Calculated properties

When NH3* → NH2* + H* on Ru(0001) precovered with 1.3 cod nm⁻² (1.59 nm² cell, cod: 1,5-cyclooctadiene) is calculated with rev-vdW-DF2 (remark: this method missed its lab check on clean surfaces' barriers; the clean surface's cell may differ in width), the change in apparent activation energy relative to the clean surface, both measured from the gas phase is 0.21 eV.
We ran rev-vdW-DF2 on CH3CH2I(ads) → CH3CHI(ads) + H(ads) on acetylacetonate-covered Mo(110) (2.3 ligands/nm²) (1.75 nm² cell, acac: acetylacetonate) (remark: this method missed its lab check on clean surfaces' barriers; the layer has a lower arrangement that the search missed; the clean surface's value is doubtful; the clean surface's cell may differ in width) and found that its change in apparent activation energy relative to the clean surface, both measured from the gas phase is 1.08 eV.
When the reaction Rh(hfac)(CO)2* → Rh(hfac)(CO)* + CO* on Rh(111) precovered with 10.2 Si per nm² (1.57 nm² cell, hfac: hexafluoroacetylacetonate) is calculated with rev-vdW-DF2 (remark: this method missed its lab check on clean surfaces' barriers; the barrier may be too high, as the path starts above the reactants' lowest state; it binds differently on the clean surface), the change in apparent activation energy relative to the clean surface, both measured from the gas phase is 1.19 eV.
We ran RPBE//rev-vdW-DF2 on the reaction NH3* → NH2* + H* on Ir(111) precovered with 2.5 Me-amd per nm² (1.61 nm² cell, Me-amd: N,N'-dimethylacetamidinate) (remark: the clean surface's cell may differ in width) and found that its change in apparent activation energy relative to the clean surface, both measured from the gas phase is 0.26 eV.